{"formula": "aqueous H2O2 etch step on an oxidized Ge nitride surface (cluster Ge(OH)3-NHGe(OH)3, Ge-N bond broken, O-O bond kept)", "case": "microsolvated by 3 extra waters, 1 mol/L etchant, associative route", "xc": "r2SCAN-D4/SMD//B3LYP-D4", "remark": "this method missed its lab check", "Gibbs energy barrier at 25 °C (largest rise from the reactants or any minimum reached first) [kJ/mol]": 33.3, "log10 of the Eyring rate per bond in s⁻¹ (25 °C, 1 mol/L of etchant)": 7.0}
{"formula": "aqueous oxidation of the Si-Si bond of Si(OH)3-SiH3 (a cluster model of silicon) by H2O2 with F⁻", "case": "1 mol dm⁻³ preassociated etchant, 3 further water molecules treated explicitly, oxidation in more than one elementary step", "xc": "r2SCAN-D4/SMD//B3LYP-D4", "remark": "this method missed its lab check", "Gibbs energy barrier at 25 °C (largest rise from the reactants or any minimum reached first) [kJ/mol]": 48.2, "log10 of the Eyring rate per bond in s⁻¹ (25 °C, 1 mol/L of preassociated etchant)": 4.3}
{"formula": "the aqueous cleavage of the Si-C bond of Si(CH2SiH3)2F-CH2SiH3 (a cluster model of SiC or SiCO) by F⁻", "case": "3 further explicit waters, etchant at 1 mol/L, associative path", "xc": "ωB97M-V/C-PCM//B3LYP-D4", "remark": "this method missed its lab check", "Gibbs energy barrier at 25 °C (largest rise from the reactants or any minimum reached first) [kJ/mol]": 153.6, "log10 of the Eyring rate per bond in s⁻¹ (25 °C, 1 mol/L of etchant)": -14.1}
{"formula": "the aqueous oxidation of the In-N bond of InCl2(H2O)-NH2 (a cluster model of InN) by H2O2", "case": "3 further explicit waters, etchant at 1 mol/L, multistep oxidation", "xc": "PBE0-D3(BJ)/SMD//B3LYP-D4", "remark": "this method missed its lab check; the metal has fewer neighbors than in many solids, so may react far more easily than its film; the metal may hold too few waters; ωB97M-V's barriers on metals are below measured ones", "Gibbs energy barrier at 25 °C (largest rise from the reactants or any minimum reached first) [kJ/mol]": 133.8, "log10 of the Eyring rate per bond in s⁻¹ (25 °C, 1 mol/L of etchant)": -10.6}
{"formula": "Si–Si bond scission by HF2⁻ in water for the silicon model cluster SiH2(OH)–SiH(SiH3)2", "case": "microsolvated by 3 extra waters, 1 mol/L etchant, associative route", "xc": "ωB97M-V/C-PCM//B3LYP-D4", "remark": "this method missed its lab check", "Gibbs energy barrier at 25 °C (largest rise from the reactants or any minimum reached first) [kJ/mol]": 54.2, "log10 of the Eyring rate per bond in s⁻¹ (25 °C, 1 mol/L of etchant)": 3.3}
{"formula": "the aqueous cleavage of the Si-Si bond of SiH-Si under the dimer of a nine-atom cage cut from Si(100) and capped with H (a cluster model of silicon) by water", "case": "3 further explicit waters, in pure water, an alternative to the lowest path found, associative path", "xc": "LC-ωPBE-D3(BJ)/SMD//B3LYP-D4", "remark": "this method missed its lab check; the vibrations don't confirm a saddle", "Gibbs energy barrier at 25 °C (largest rise from the reactants or any minimum reached first) [kJ/mol]": 141.1}
{"formula": "aqueous cleavage of the Si-O bond of Si(OH)-O at a corner of the cage Si4O6, whose other corners bear H (a cluster model of SiO2) by acid hydrolysis with H3O⁺", "case": "microsolvated by 3 extra waters, 1 mol/L etchant, associative route", "xc": "LC-ωPBE-D3(BJ)/SMD//B3LYP-D4", "remark": "this method missed its lab check; probably too high, as the hydronium must stay beside the bond", "Gibbs energy barrier at 25 °C (largest rise from the reactants or any minimum reached first) [kJ/mol]": 72.1, "log10 of the Eyring rate per bond in s⁻¹ (25 °C, 1 mol/L of etchant)": 0.2}
{"formula": "wet-etch step in which aqueous Cl⁻ breaks the Ti-N bond of Ti(OH)3-NHTi(OH)3 (a surface cluster model of surface-oxidized titanium nitride)", "case": "explicit solvation by 3 further H2O, 1 mol dm⁻³ etchant, mechanism in which the metal first coordinates the new ligand", "xc": "ωB97M-V/SMD//B3LYP-D4", "remark": "this method missed its lab check; a lower path may exist; the metal has fewer neighbors than in many solids, so may react far more easily than its film; the metal may hold too few waters; ωB97M-V's barriers on metals are below measured ones; forms with a further bridge, which can be much lower, were left out", "Gibbs energy barrier at 25 °C (largest rise from the reactants or any minimum reached first) [kJ/mol]": 116.0, "log10 of the Eyring rate per bond in s⁻¹ (25 °C, 1 mol/L of etchant)": -7.5}
{"formula": "Hf(OH)3-NH2 + HF reaction in water (Hf–N cleavage, cluster model of an oxidized Hf nitride surface)", "case": "explicit solvation by 3 further H2O, 1 mol dm⁻³ etchant, mechanism in which the metal first coordinates the new ligand", "xc": "r2SCAN-D4/SMD//B3LYP-D4", "remark": "this method missed its lab check; the metal has fewer neighbors than in many solids, so may react far more easily than its film; the metal may hold too few waters; ωB97M-V's barriers on metals are below measured ones", "Gibbs energy barrier at 25 °C (largest rise from the reactants or any minimum reached first) [kJ/mol]": 54.6, "log10 of the Eyring rate per bond in s⁻¹ (25 °C, 1 mol/L of etchant)": 3.2}
{"formula": "the aqueous cleavage of the Zn-O bond of Zn(OH)(H2O)2-OZn(OH)(H2O)2 (a cluster model of an oxide of In, Ga, Zn or Sn, such as IGZO or ITO) by NH3", "case": "3 further explicit waters, etchant at 1 mol/L, a path on which the metal first binds the new group", "xc": "ωB97M-V/SMD//B3LYP-D4", "remark": "this method missed its lab check; the metal has fewer neighbors than in many solids, so may react far more easily than its film; the metal may hold too few waters; ωB97M-V's barriers on metals are below measured ones; forms with a further bridge, which can be much lower, were left out", "Gibbs energy barrier at 25 °C (largest rise from the reactants or any minimum reached first) [kJ/mol]": 36.1, "log10 of the Eyring rate per bond in s⁻¹ (25 °C, 1 mol/L of etchant)": 6.5}
{"formula": "aqueous cleavage of the Si-O bond of Si(OH)3-OCH3 (a cluster model of deposited SiO2) by acid hydrolysis with H3O⁺", "case": "microsolvated by 3 extra waters, 1 mol/L etchant, associative route", "xc": "PBE0-D3(BJ)/SMD//B3LYP-D4", "remark": "this method missed its lab check; probably too high, as the hydronium must stay beside the bond", "Gibbs energy barrier at 25 °C (largest rise from the reactants or any minimum reached first) [kJ/mol]": 67.5, "log10 of the Eyring rate per bond in s⁻¹ (25 °C, 1 mol/L of etchant)": 1.0}
{"formula": "Si-O bond-breaking step in wet etching of low-k SiCOH (modeled by the Si(CH3)3-OSiH3 cluster) by HCl in water", "case": "3 additional explicit water molecules, 1 M preassociated etchant, direct pathway without adduct formation", "xc": "r2SCAN-D4/SMD//B3LYP-D4", "remark": "this method missed its lab check", "Gibbs energy barrier at 25 °C (largest rise from the reactants or any minimum reached first) [kJ/mol]": 100.2, "log10 of the Eyring rate per bond in s⁻¹ (25 °C, 1 mol/L of preassociated etchant)": -4.8}
{"formula": "aqueous reaction SiF3-N(SiH3)2 + HF2⁻ (Si–N scission, SiN_x cluster model)", "case": "extra explicit waters: 3, etchant: 1 M, mechanism: associative, path: alternative to the lowest found", "xc": "LC-ωPBE-D3(BJ)/SMD//B3LYP-D4", "remark": "this method missed its lab check; rough, as a constrained structure stands in for a saddle; ωB97M-V's Si-N barriers are far below those from measured etch rates", "Gibbs energy barrier at 25 °C (largest rise from the reactants or any minimum reached first) [kJ/mol]": 36.9}
{"formula": "Si–O bond cleavage in Si(OH)3-OSi(OH)3 (a cluster model of SiO2) by H2PO4⁻ in aqueous solution", "case": "microsolvated by 3 extra waters, 1 mol/L etchant, associative route", "xc": "PBE0-D3(BJ)/SMD//B3LYP-D4", "remark": "this method missed its lab check", "Gibbs energy barrier at 25 °C (largest rise from the reactants or any minimum reached first) [kJ/mol]": 68.6, "log10 of the Eyring rate per bond in s⁻¹ (25 °C, 1 mol/L of etchant)": 0.8}
{"formula": "aqueous cleavage of the Si-O bond of C6H18O3Si3 (SMILES C[Si]1(C)O[Si](C)(C)[O:2][Si:1](C)(C)O1, between its mapped atoms) by water", "case": "neat H₂O, direct path not via an adduct, 3 added explicit H₂O", "xc": "r2SCAN-D4/SMD//B3LYP-D4", "remark": "this method missed its lab check", "Gibbs energy barrier at 25 °C (largest rise from the reactants or any minimum reached first) [kJ/mol]": 129.1, "log10 of the Eyring rate per bond in s⁻¹ (25 °C, in pure water)": -9.8}
{"formula": "the aqueous cleavage of the Hf-O bond of Hf(OH)3-OHf(OH)3 (a cluster model of HfO2) by two HF", "case": "3 further explicit waters, etchant at 1 mol/L, its parts already together, an alternative to the lowest path found, a path on which the metal first binds the new group", "xc": "LC-ωPBE-D3(BJ)/SMD//B3LYP-D4", "remark": "this method missed its lab check; the metal has fewer neighbors than in many solids, so may react far more easily than its film; the metal may hold too few waters; ωB97M-V's barriers on metals are below measured ones; forms with a further bridge, which can be much lower, were left out", "Gibbs energy barrier at 25 °C (largest rise from the reactants or any minimum reached first) [kJ/mol]": 66.3}
{"formula": "NH3-induced Si–F bond rupture in SiF3-F in aqueous media", "case": "microsolvated by 3 extra waters, 1 mol/L etchant, associative route", "xc": "ωB97M-V/C-PCM//B3LYP-D4", "remark": "this method missed its lab check", "Gibbs energy barrier at 25 °C (largest rise from the reactants or any minimum reached first) [kJ/mol]": 80.4, "log10 of the Eyring rate per bond in s⁻¹ (25 °C, 1 mol/L of etchant)": -1.3}
{"formula": "the aqueous cleavage of the Si-N bond of Si(NH2)2F-NHSiH3 (a cluster model of silicon nitride) by acid hydrolysis with H3O⁺", "case": "4 further explicit waters, etchant at 1 mol/L, associative path", "xc": "LC-ωPBE-D3(BJ)/SMD//B3LYP-D4", "remark": "this method missed its lab check; probably overstates the barrier, as another protonated group would leave first; ωB97M-V's Si-N barriers are far below those from measured etch rates", "Gibbs energy barrier at 25 °C (largest rise from the reactants or any minimum reached first) [kJ/mol]": 37.6, "log10 of the Eyring rate per bond in s⁻¹ (25 °C, 1 mol/L of etchant)": 6.2}
{"formula": "hydrolytic cleavage of the Ge-Ge bond of GeF3-GeH3 in liquid water (cluster model for Ge)", "case": "3 additional explicit water molecules, pure water, associative mechanism", "xc": "ωB97M-V/SMD//B3LYP-D4", "remark": "this method missed its lab check; ωB97M-V's barriers for Ge and SiGe are far above those from measured etch rates", "Gibbs energy barrier at 25 °C (largest rise from the reactants or any minimum reached first) [kJ/mol]": 189.7, "log10 of the Eyring rate per bond in s⁻¹ (25 °C, in pure water)": -20.4}
{"formula": "Si–O bond cleavage in Si(OSiH3)2(OH)-OSiH3 (a cluster model of SiO2) by HCl in aqueous solution", "case": "3 additional explicit water molecules, 1 M preassociated etchant, direct pathway without adduct formation", "xc": "r2SCAN-D4/SMD//B3LYP-D4", "remark": "this method missed its lab check", "Gibbs energy barrier at 25 °C (largest rise from the reactants or any minimum reached first) [kJ/mol]": 96.5, "log10 of the Eyring rate per bond in s⁻¹ (25 °C, 1 mol/L of preassociated etchant)": -4.1}
{"formula": "aqueous cleavage of the Hf-N bond of Hf(NH2)3-NHHf(NH2)3 (a cluster model of a nitrogen-rich nitride of Hf) by F⁻", "case": "3 additional explicit water molecules, 1 M etchant, alternative to the lowest pathway found, incoming group binds to the metal first", "xc": "ωB97M-V/SMD//B3LYP-D4", "remark": "this method missed its lab check; the metal has fewer neighbors than in many solids, so may react far more easily than its film; the metal may hold too few waters; ωB97M-V's barriers on metals are below measured ones; forms with a further bridge, which can be much lower, were left out", "Gibbs energy barrier at 25 °C (largest rise from the reactants or any minimum reached first) [kJ/mol]": 26.5}
{"formula": "V–O bond cleavage in VO(OH)2-OVO(OH)2 (a cluster model of V2O5) by H3PO4 in aqueous solution", "case": "3 additional explicit water molecules, 1 M etchant, alternative to the lowest pathway found, incoming group binds to the metal first", "xc": "LC-ωPBE-D3(BJ)/SMD//B3LYP-D4", "remark": "this method missed its lab check; the metal has fewer neighbors than in many solids, so may react far more easily than its film; the metal may hold too few waters; ωB97M-V's barriers on metals are below measured ones; forms with a further bridge, which can be much lower, were left out", "Gibbs energy barrier at 25 °C (largest rise from the reactants or any minimum reached first) [kJ/mol]": 46.9}
{"formula": "Ge–H cleavage reaction of Ge(OH)3-H with HF2⁻ in water", "case": "microsolvated by 3 extra waters, 1 mol/L etchant, associative route", "xc": "r2SCAN-D4/SMD//B3LYP-D4", "remark": "this method missed its lab check; ωB97M-V's barriers for Ge and SiGe are far above those from measured etch rates", "Gibbs energy barrier at 25 °C (largest rise from the reactants or any minimum reached first) [kJ/mol]": 87.7, "log10 of the Eyring rate per bond in s⁻¹ (25 °C, 1 mol/L of etchant)": -2.6}
{"formula": "Si-Si bond oxidation by peracetic acid in water (Si cluster model SiH2(OH)-SiH3)", "case": "extra explicit H2O: 3, etchant: 1 mol/L, reaction type: multistep oxidation", "xc": "r2SCAN-D4/SMD//B3LYP-D4", "remark": "this method missed its lab check", "Gibbs energy barrier at 25 °C (largest rise from the reactants or any minimum reached first) [kJ/mol]": 54.1, "log10 of the Eyring rate per bond in s⁻¹ (25 °C, 1 mol/L of etchant)": 3.3}
{"formula": "the aqueous oxidation of the Si-Si bond of SiH(OH)-Si on an edge of a ten-atom cage cut from silicon and capped with H, as on a (100) face (a cluster model of silicon) by peracetic acid", "case": "3 further explicit waters, etchant at 1 mol/L, an alternative to the lowest path found, multistep oxidation", "xc": "LC-ωPBE-D3(BJ)/SMD//B3LYP-D4", "remark": "this method missed its lab check", "Gibbs energy barrier at 25 °C (largest rise from the reactants or any minimum reached first) [kJ/mol]": 114.5}
{"formula": "hydrolytic cleavage of the silicon–oxygen bond of the SiO2 model compound SiF3-OSi(OH)3 facilitated by aqueous NH3", "case": "microsolvated by 3 extra waters, 1 mol/L etchant, associative route", "xc": "r2SCAN-D4/SMD//B3LYP-D4", "remark": "this method missed its lab check", "Gibbs energy barrier at 25 °C (largest rise from the reactants or any minimum reached first) [kJ/mol]": 58.2, "log10 of the Eyring rate per bond in s⁻¹ (25 °C, 1 mol/L of etchant)": 2.6}
{"formula": "aqueous reaction Si(NH2)2(OH)-NHSiH3 + HF + H3O⁺ (Si–N cleavage, silicon nitride cluster model)", "case": "3 further explicit waters, etchant at 1 mol/L, its parts already together, a second alternative to the lowest path found, associative path", "xc": "DLPNO-CCSD(T)/CBS//B3LYP-D4 plus ωB97M-V/SMD solvation", "remark": "this method missed its lab check; ωB97M-V's Si-N barriers are far below those from measured etch rates", "Gibbs energy barrier at 25 °C (largest rise from the reactants or any minimum reached first) [kJ/mol]": 45.2}
{"formula": "H3O⁺-assisted cleavage of the Zr–O bond by HF in water for the ZrF3-OZr(OH)3 cluster model of ZrO2", "case": "pathway with the new ligand coordinating to the metal first, 3 additional explicit waters, preformed etchant complex at 1 mol/L", "xc": "ωB97M-V/SMD//B3LYP-D4", "remark": "this method missed its lab check; the metal has fewer neighbors than in many solids, so may react far more easily than its film; the metal may hold too few waters; ωB97M-V's barriers on metals are below measured ones; forms with a further bridge, which can be much lower, were left out", "Gibbs energy barrier at 25 °C (largest rise from the reactants or any minimum reached first) [kJ/mol]": 59.7, "log10 of the Eyring rate per bond in s⁻¹ (25 °C, 1 mol/L of preassociated etchant)": 2.3}
{"formula": "aqueous-phase HF2⁻-induced scission of the silicon–nitrogen bond in SiH3-NHSiH3 (a cluster representing hydrogen-rich nitride or polysilazane)", "case": "extra explicit waters: 3, etchant: 1 M, mechanism: associative, path: alternative to the lowest found", "xc": "DLPNO-CCSD(T)/CBS//B3LYP-D4 plus ωB97M-V/SMD solvation", "remark": "this method missed its lab check; rough, as a constrained structure stands in for a saddle; ωB97M-V's Si-N barriers are far below those from measured etch rates", "Gibbs energy barrier at 25 °C (largest rise from the reactants or any minimum reached first) [kJ/mol]": 59.8}
{"formula": "aqueous acid attack by H3O⁺ on cluster-modeled GaP (GaCl2(H2O)-PH2) with hydrolytic Ga-P bond rupture", "case": "1 M etchant, +3 explicit H2O, hydrolytic cleavage", "xc": "ωB97M-V/C-PCM//B3LYP-D4", "remark": "this method missed its lab check; the metal has fewer neighbors than in many solids, so may react far more easily than its film; the metal may hold too few waters; ωB97M-V's barriers on metals are below measured ones", "Gibbs energy barrier at 25 °C (largest rise from the reactants or any minimum reached first) [kJ/mol]": 57.4, "log10 of the Eyring rate per bond in s⁻¹ (25 °C, 1 mol/L of etchant)": 2.7}
{"formula": "Si–O bond breaking by H3PO4(aq) in the oxide of SiGe modeled as a SiF3-OGe(OH)3 cluster", "case": "extra explicit waters: 3, etchant: 1 M, mechanism: associative, path: alternative to the lowest found", "xc": "PBE0-D3(BJ)/SMD//B3LYP-D4", "remark": "this method missed its lab check", "Gibbs energy barrier at 25 °C (largest rise from the reactants or any minimum reached first) [kJ/mol]": 48.6}
{"formula": "aqueous wet-etch step in which water, with help from HF, breaks the Si-O bond of the low-k OSG model Si(OSiH3)2(CH3)-OSiH3", "case": "3 more waters included explicitly, 1 mol dm⁻³ etchant, proceeds directly with no adduct", "xc": "r2SCAN-D4/SMD//B3LYP-D4", "remark": "this method missed its lab check", "Gibbs energy barrier at 25 °C (largest rise from the reactants or any minimum reached first) [kJ/mol]": 93.8, "log10 of the Eyring rate per bond in s⁻¹ (25 °C, 1 mol/L of etchant)": -3.6}